compound, space group, system, theory, result
MgIn2GeN4, I-42m, interstitial Li, r2SCAN, V(host + one Li atom) − V(host) 9.7 Å3; change in the cell's net magnetic moment due to a single lithium interstitial 0.00 Bohr magnetons
barium scandium oxide Ba3Sc4O9, R-3m, wavelength: 589, "HSE06 with independent particles, at 589 nm", sub-direct-gap refractive index at 589 nm calculated with the HSE06 hybrid functional 2.00; birefringence Δn at 589 nm from the HSE06 band structure (for a photon energy below the direct gap) 0.056
CoHF3, P21/c, -, r2SCAN+rVV10, shear modulus 21 GPa; modulus of elasticity in tension 56 GPa
BaZn2O3, Cmc21, -, r2SCAN+rVV10, volume 14.8 Å³/atom